formula & system & functional & remark & ΔE_seg for the most stable segregation site, bulk Ru substitutional reference (negative = attractive) [eV] \\
\hline
In at the (10-13)[1-210] symmetric tilt grain boundary in hcp Ru & one solute atom per 0.67 nm² & PBEsol & the same calculation in r2SCAN missed its lab check & -0.92 \\